crystal & space group & case & theory & remark & result \\
\hline
β-Si3N4(0001) with 6.0 NH2/nm² and 6.0 NH/nm² & - & band of the symmetric C-H stretch of CH3 bonded to C (one mode per cell) at the reacting site after the step N-Hf(NH2)(NEtMe)2* + NH3 → N-Hf(NH2)2(NEtMe)* + HNEtMe (earlier: Hf(NEtMe)4 binds at N-H and loses NEtMe as HNEtMe, then NH3 replaces the grafted group's NEtMe with NH2, releasing HNEtMe), 1.5 nm² cell & r2SCAN+rVV10 & the product may have lower forms & mean length of the bonds involved in the stretch 1.093 Å; Cartesian spring constant between the bonded atoms along the internuclear axis 29.7 eV/Å² \\
otherwise H-covered Si(001)-2×1 & - & band of the Si-Ge stretch of GeH3 bonded to Si (mixed with the motion of the slab's own bonds; one mode per cell) at the reacting site after the step Ge2H6(g) → GeH3* + GeH3* (at the two atoms of one dimer (bare Si and bare Ge)), 2.4 nm² cell & PBEsol & the product may have lower forms; less sure, as it couples to atoms that were held & harmonic frequency ω 403 cm-1 \\
pristine NiAl(110) & - & ordered monolayer of the alcohol C8H18O (R-OH → RO* + ½ H2, R = octyl), 4.33 molecules per nm², 1 per cell & r2SCAN+rVV10 on rev-vdW-DF2 geometries & not checked against measurements & reaction energy per molecule relative to the uncoated surface and gas-phase molecules (negative = favorable) -1.53 eV; φ (uncoated substrate) 4.86 eV \\
GaP (F-43m) with a substitutional selenium concentration of 1.5×10²¹ cm⁻³ (6.25% of the phosphorus sublattice) & - & periodic array of neutral dopants, at the undoped r2SCAN lattice, no spin-orbit coupling & r²SCAN & not checked against measurements & doping-induced shift of the lowest level of the split conduction band edge -0.124 eV; spectral weight (split conduction band edge, lowest level) 81 %; ΔE of the second-lowest split CBM level (doped minus undoped) 0.254 eV; spectral weight carried by the second-lowest level arising from the conduction-band-edge splitting 17 % \\
an In dangling bond (backed by two P and one O) with added Cl near the interface of HfO2 on In-terminated InP(001) & - & 1.0 Å into the InP from interface 2, the lower cation-terminated (001) face of InP against HfO2 & HSE06 & one site in one model; the site was built around H, so may be tight; a lower structure may be missing; the passivant also bonds to other atoms; not checked against measurements & binding energy of Cl in the p-type limit (E_F at the InP VBM, free-atom reference, positive if bound) 2.58 eV; BE w.r.t. free Cl atom (positive = bound, midgap E_F in InP) 2.25 eV; Cl binding energy E_b (free-atom reference, positive if bound, E_F at the InP CBM) 2.91 eV \\
hexagonal GaN & - & Sc_{Ga}-Si_{Ga} complex, charge +1, atom: Si with 4 N at 1.75 to 1.79 Å, part of the defect & r2SCAN ΔSCF & such values missed their lab check; the frozen core may make Si's shifts 10 to 20% too large & ΔE_B(Si 2p) relative to Si_Ga (q = +1) -0.09 eV; initial-state component of the Si 2p XPS chemical shift, referenced to silicon substituting for gallium in the +1 charge state -0.09 eV; final-state component of the Si 2p CLS (vs. Si_Ga with q = +1) 0.00 eV \\
Si-H cleavage, SiH2(GeH3)-H cluster for SiGe, OH⁻ with N(CH3)4⁺, aqueous & - & 3 further explicit waters, etchant at 1 mol/L, its parts already together, associative path & LC-ωPBE-D3(BJ)/SMD//B3LYP-D4 & this method missed its lab check; in ωB97M-V/SMD it lies below a neighboring minimum, so is no barrier from that side & G_rel of the 3rd TS (H transfer, T = 25 °C, zero at separated reactants) 49.7 kJ mol⁻¹ \\
Ge4Se3S & P-1 & interstitial Si, an ordered alloy & r2SCAN+rVV10 with HSE06 band edges & a charge may not be stable; a lower state may be missing; a further charge may be stable & maximum stable charge state 4 e \\